Calculated properties

wurtzite gallium nitride [P63mc], Zn_Ga-B_Ga pair, charge -1, atom: N with 1 B at 1.59 Å, 2 Ga at 1.96 to 1.97 Å and 1 Zn at 2.08 Å, 1.6 Å from the defect
functional: r2SCAN ΔSCF
remark: such values missed their lab check
core-level N 1s binding-energy shift (relative to the perfect crystal): -0.63 eV
initial-state part of the N 1s shift (relative to the perfect crystal): -0.67 eV
final-state (screening) part of the N 1s shift (relative to the perfect crystal): 0.04 eV

hydroxylated anatase TiO2(001), with 4.7 terminal OH per nm², N atom (bonded to 3 C; one of 2 alike) of intact adsorbed 1,3-dimethylimidazol-2-ylidene, coverage 0.78 per nm²
functional: r2SCAN ΔSCF on r2SCAN+rVV10 geometries
remark: not checked against measurements; the real surface's full reconstruction is left out; at best metastable, as a reacted form is lower
core-level N 1s binding-energy shift (relative to N bonded to 3 C in gaseous IMe): 0.61 eV
initial-state part of the N 1s shift (relative to N bonded to 3 C in gaseous IMe): 1.88 eV
final-state (screening) part of the N 1s shift (relative to N bonded to 3 C in gaseous IMe): -1.27 eV

(2×1)-reconstructed Si(100) surface with each dimer atom capped by one H, N atom (in C12H30HfN3; bonded to 2 C and Hf; one of 3 alike) of the adsorbed product of the step Si-H* + Hf(NEt2)4 → Si-Hf(NEt2)3* + HNEt2, coverage = 0.85/nm2
functional: r2SCAN ΔSCF on r2SCAN+rVV10 geometries
remark: not checked against measurements; the product may have lower forms
core-level N 1s binding-energy shift (relative to N bonded to 2 C and Hf in gaseous Hf(NEt2)4): 0.08 eV

amorphous SiO2 with 4.1 OH per nm², N atom (in C16H41HfN4; bonded to 2 C and Hf; N-C 1.45 to 1.46 Å, N-Hf 2.08 Å; one of 2 alike) of reacted Hf(NEt2)4 (turned into C16H41HfN4 (with H from the slab, on O)), coverage 0.34 per nm²
functional: r2SCAN ΔSCF on r2SCAN+rVV10 geometries
remark: not checked against measurements; one small patch, and a learned potential made the glass; the surface is metastable, as it has a lower form; other products may be lower
core-level N 1s binding-energy shift (relative to N bonded to 2 C and Hf in gaseous Hf(NEt2)4): -0.15 eV
initial-state part of the N 1s shift (relative to N bonded to 2 C and Hf in gaseous Hf(NEt2)4): 0.26 eV

beta-Si3N4 [P63/m], Hf on Si's site next to Mg on Si's site, charge 0, atom: N with 1 Si at 1.65 Å, 1 Hf at 1.87 Å and 1 Mg at 1.92 Å, 1.9 Å from the defect
functional: r2SCAN ΔSCF
remark: such values missed their lab check
core-level N 1s binding-energy shift (relative to the same site in the perfect crystal): -2.08 eV
core-level N 1s binding-energy shift (relative to the mean over N's sites in the perfect crystal): -1.98 eV
initial-state part of the N 1s shift (relative to the same site in the perfect crystal): -1.69 eV
final-state (screening) part of the N 1s shift (relative to the same site in the perfect crystal): -0.39 eV

wurtzite aluminum nitride [P63mc], Si_Al-Sc_Al pair, charge -1, atom: N with 1 Si at 1.78 Å, 2 Al at 1.84 to 1.85 Å and 1 Sc at 2.14 Å, 1.8 Å from the defect
functional: PBEsol ΔSCF on r2SCAN geometries
remark: such values missed their lab check
core-level N 1s binding-energy shift (relative to the perfect crystal): -0.85 eV

pristine Cu2O(111), N atom (in C6H16NSi; bonded to 2 C and Si, and to Cu of the surface) of reacted SiH3(NiPr2) (split into C6H16NSi (on Cu and O) and H (on Cu)), coverage = 0.81/nm2
functional: HSE06 ΔSCF on r2SCAN+rVV10 geometries
remark: not checked against measurements; another termination may be more stable; the surface is metastable, as it has a lower form; includes a rearrangement of the slab; other products may be lower
core-level N 1s binding-energy shift (relative to N bonded to 2 C and Si in gaseous SiH3(NiPr2)): 1.03 eV

Si3N4 on the polar faces of GaN, N atom (bonded to 1 H at 1.02 Å and 2 Si at 1.71 to 1.75 Å; 3.2 Å from the defect's centre; 2.2 Å into the amorphous Si3N4 from the interface at the N face (000-1) of GaN) at an N vacancy (charge +3; 5.3 Å into the amorphous Si3N4 from the interface at the N face (000-1) of GaN) in a stack
functional: r2SCAN ΔSCF on HSE06 geometries
remark: atoms' shifts narrowly missed their lab check; one small model of the interface; includes a wider rearrangement of the stack; includes this model's interface dipole
core-level N 1s binding-energy shift (relative to the mean line inside the GaN without the defect): 1.12 eV